Simulation summary

We ran GFN1-xTB (tight binding) on SnSi5C6 in #156 and found that its conduction-band effective mass is 0.83 m0.